[DFT (r2SCAN)] cadmium zinc fluoride (CdZn2F6) [C2/m]: average Bader volume per Cd atom = 14.8 Å^3, average Bader volume per Zn atom = 8.8 Å^3, average Bader volume per F atom = 14.5 Å^3
[DFT (r2SCAN)] bcc Cr: average Bader volume per Cr atom = 13.0 Å^3
[DFT (r2SCAN)] hafnium zirconium boride (HfZrB3) [Cmcm]: average Bader volume per Hf atom = 14.0 Å^3, average Bader volume per Zr atom = 11.8 Å^3, average Bader volume per B atom = 10.3 Å^3
[DFT (r2SCAN)] intermetallic Zr2MoPd [P4/mmm]: average Bader volume per Zr atom = 14.8 Å^3, average Bader volume per Mo atom = 21.9 Å^3, average Bader volume per Pd atom = 22.7 Å^3
[DFT (r2SCAN)] intermetallic Ho4RhCd [F-43m]: average Bader volume per Ho atom = 22.1 Å^3, average Bader volume per Rh atom = 31.3 Å^3, average Bader volume per Cd atom = 31.9 Å^3
[r2SCAN+rVV10] CaMg3Br8 [R-3m]: average Bader volume per Ca atom = 13.1 Å^3, average Bader volume per Mg atom = 6.0 Å^3, average Bader volume per Br atom = 37.9 Å^3
[DFT (r2SCAN)] intermetallic Ta3VIr4 [P2/m]: average Bader volume per Ta atom = 12.5 Å^3, average Bader volume per V atom = 9.9 Å^3, average Bader volume per Ir atom = 18.8 Å^3
[DFT (r2SCAN)] zirconium tantalum aluminum boride (Zr2TaAlB8) [P6/mmm]: average Bader volume per Zr atom = 11.9 Å^3, average Bader volume per Ta atom = 11.3 Å^3, average Bader volume per Al atom = 4.3 Å^3, average Bader volume per B atom = 9.4 Å^3
[DFT (r2SCAN)] lutetium cobalt germanide (Lu5Co4Ge10) [P4/mbm]: average Bader volume per Lu atom = 14.5 Å^3, average Bader volume per Co atom = 14.0 Å^3, average Bader volume per Ge atom = 19.4 Å^3
[r2SCAN+rVV10] Cs2Li2P2Se6 [C2/m]: average Bader volume per Cs atom = 39.1 Å^3, average Bader volume per Li atom = 4.0 Å^3, average Bader volume per P atom = 14.8 Å^3, average Bader volume per Se atom = 39.4 Å^3
[DFT (r2SCAN)] lanthanum nickel silicide (La11Ni4Si6) [C2/m]: average Bader volume per La atom = 25.5 Å^3, average Bader volume per Ni atom = 18.5 Å^3, average Bader volume per Si atom = 31.9 Å^3
[DFT (r2SCAN)] sodium cerium sulfide (NaCeS2) [R-3m]: average Bader volume per Na atom = 9.7 Å^3, average Bader volume per Ce atom = 20.4 Å^3, average Bader volume per S atom = 34.8 Å^3